Simulation summary

Q: What does r2SCAN+rVV10 give for polar orthorhombic (Pca21) HfO2 with Al on 6.25% of the cation sites, compensating vacancies on 1.56% of the O sites and uncompensated vacancies on 1.56% of the O sites (stress-free, one quasi-random Hf30Al2O62 cell)?
A: The ECN of Al is 5.1, the mean Al bond length is 1.906 Å, the ECN of Hf is 6.5, the mean Hf bond length is 2.124 Å, the ECN of O is 3.3 and the mean O bond length is 2.107 Å.

Q: What does r²SCAN give for an O atom (neighbours Zn at 1.88 Å (which has 4 O), In at 2.02 Å (5 O), In at 2.12 Å (6 O); 3.77 Å from the defect) at an O vacancy holding one H (charge +1; as H on metal; the missing O was bonded to 1 In, 1 Ga and 2 Zn; nearest metals Zn at 1.9 Å, In at 2.0 Å, Ga at 2.9 Å, Zn at 3.5 Å and Zn at 3.6 Å) in amorphous oxide with a metal composition of In:Ga:Zn = 5:1:6 (remark: not checked against measurements; a learned potential made the glass; includes a lasting rearrangement of the glass; without the cell's charged background, about 0.2 eV higher per unit of positive charge; with the core hole its sign may differ)?
A: The initial-state contribution to the O 1s binding energy shift from the average over O atoms in the defect-free film is -0.77 eV and the initial-state O 1s core-level binding energy shift relative to the same atom in the defect-free structure is -0.74 eV.

Q: What does RPBE give for a lone Rh adatom at a square-microfaceted A step on Ru(0001) (remark: the same calculation in r2SCAN+rVV10 missed its lab check on metal adatoms)?
A: The atomic adsorption energy at the ascending step edge, relative to the free atom (negative if bound) is -5.302 eV.

Task: estimate the r²SCAN result for an O atom (neighbours Zn at 1.91 Å (which has 4 O), Zn at 1.96 Å (4 O), Zn at 1.97 Å (4 O), Zn at 2.09 Å (5 O)) in amorphous oxide with a metal composition of In:Ga:Zn = 1:3:6 (no defects, quench #4) (remark: not checked against measurements; a learned potential made the glass).
Answer: initial-state contribution to the O 1s binding energy shift from the average over O atoms in the defect-free film -0.03 eV

Q: What does r²SCAN give for a Ga atom (bonded to 5 O; 3.41 Å from the defect) at an O vacancy (charge 0; the missing O was bonded to 2 In and 2 Ga; nearest metals Ga at 1.5 Å, Ga at 1.7 Å, In at 2.3 Å, In at 2.4 Å and Ga at 3.4 Å) in amorphous In-Ga-Zn oxide (In:Ga:Zn = 4:1:1) (remark: such values missed their lab check; a learned potential made the glass; the structure isn't a minimum in HSE06)?
A: The ⁷¹Ga QCC (C_Q) is 24.6 MHz and the quadrupolar asymmetry is 0.51.

Q: What does HISS give for vacant O site in low-density amorphous InGaZnO4 (mass density 5.24 g/cm³) (S5 (168-atom structural model)) (remark: a learned potential made the glass; not checked against measurements; the highest saddle's energy is only estimated; corrected for the glass's own relaxation)?
A: The percolation barrier for migration, referenced to the deepest site, charge +2 is 2.27 eV.

Task: estimate the GGA-PBEsol result for migration of the Pd(Cu)–Va(Cu) pair in copper (space group Fm-3m) (path: the lowest for long-range travel).
Answer: E_mig 0.98 eV

Task: estimate the rev-vdW-DF2 result for the reaction cod* → cyclo[CCH2CH2CHCHCH2CH2CH]* + H* on Rh(211) (cod: 1,5-cyclooctadiene) (remark: this method missed its lab check).
Answer: E_a from the adsorbed reactant 0.40 eV and transition-state energy relative to the gas-phase reactant -2.32 eV

Task: estimate the rev-vdW-DF2 result for the reaction Ir(acac)* → Ir(CH3C(O)CC(CH3)O)* + H* on Ir(211) (acac: acetylacetonate) (remark: this method missed its lab check).
Answer: E_a from the adsorbed reactant 0.76 eV

Q: What does r2SCAN+rVV10 give for acetylacetone (enol) adsorbed on hydroxylated wurtzite ZnO(0001), with 5.6 bridging OH per nm² (coverage 0.92 per nm², reacted: split into C5H7O2 (on Zn) and H (on O), 1 O-H bond opened) (remark: not checked against measurements; the slab has an unscreened polarization field; other products may be lower)?
A: The reactive chemisorption energy, gas-phase reference (negative = exothermic) is -2.19 eV.

Task: estimate the HSE result for an O atom (bonded to 1 H at 1.01 Å and 2 Si at 1.76 to 1.77 Å; 3.2 Å from the defect's centre; 0.9 Å into the amorphous SiO2 from the interface at the Si face (0001) of 4H-SiC) at a regular C-C bond (charge +2; 1.2 Å into the 4H-SiC from the interface at the Si face (0001) of 4H-SiC) in a stack of SiO2 on the polar faces of 4H-SiC (model 4) (remark: one small model of the interface; a bond of the stack has broken).
Answer: ground-state intrinsic atomic orbital charge q_IAO of O -0.75 e

Q: What does ωB97M-V//ωB97X-D3(BJ) give for the gas-phase dissociative ionization e⁻ + SnCl2(NMe2)2 → SnCl(NMe2)2 + Cl⁺ + 2 e⁻ (remark: not checked against measurements)?
A: The thermochemical reaction threshold ΔE(0 K) is 16.70 eV.